Compound & Space group & measured & Functional & Remark & ΔE$_{f}$ [eV per atom] \\
\hline
Cs$_{2}$SiF$_{6}$ & Fm-3m, #225 & formation enthalpy -2801 kJ/mol (298 K) & LDA & doubtful: it includes the strain energy of another functional's geometry & -3.41 \\